| Crystal | Space group | Case | Method | Result |
|---|---|---|---|---|
| hexagonal WC | P-6m2, No. 187 | Se dopant on a C site (Se_C), 1/18 substitution | r2SCAN | density of states N(E) averaged over approximately EF ± 0.4 eV 0.112 states/eV per atom |
| Ta5B2P | Fmmm | Co substituting for Ta (4-fold site), 1 in 20 | LDA | density of states N(E) averaged over approximately EF ± 0.4 eV 0.319 states/eV per atom; electron spin polarization in an energy window around EF -3.50 %; total spin moment ms of the cell 0.369 μ_B; maximum atom-resolved spin moment 0.308 μ_B |
| TaHf5C4N2 | P-3m1, No. 164 | neutral N vacancy (V_N), periodic cell with 36 atoms | r2SCAN+SOC | density of states N(E) averaged over approximately EF ± 0.4 eV 0.174 states/eV per atom |
| WTaS3Se | P1, No. 1 | - | HISS | density of states N(E) averaged over approximately EF ± 0.4 eV 0.274 states/eV per atom |